Compound & Space group & Case & Theory & EA [eV] \\
\hline
ZnPbF$_{6}$ & R-3, No. 148 & (10-10) surface plane, 4.6 Å film & GGA-PBEsol & 8.11 \\
Tl2ZrBr6 & C2/m & (001) surface, 12.2 Å film & GGA-PBEsol & 4.02 \\
CuAlSeTe & Cc, No. 9 & (010) surface plane, 4.1 Å film & mTASK & 2.17 \\
Na3Sr2CaSb2Bi & Amm2 & (010) surface, 7.0 Å film & vdW-DF2 & 3.22 \\